The reaction Al(C2H5)2* + F* + Zn(C2H5)2(g) → Al(C2H5)3* + ZnF(C2H5)(g) at a top Al atom (originally bonded to 3 F and 3 O) on fluorinated α-Al2O3(0001) with 10.2 F/nm² (in a rebuilt form of the surface, 1.37 nm² cell) was studied in rev-vdW-DF2//r2SCAN+rVV10 (remark: not checked against measurements; a state may be metastable; the starting site has a lower form; the surface has many rebuilt forms, and lower ones may exist), where its ligand-uptake reaction energy equals 1.10 eV.
Within rev-vdW-DF2//r2SCAN+rVV10, the reaction AlH2* + F* + H2(g) → AlH3* + HF(g) at a top Al atom (originally bonded to 5 F) on α-AlF3(01-12) at its fivefold site (1.92 nm² cell) (remark: not checked against measurements) is found to have a ligand-uptake reaction energy of 2.17 eV.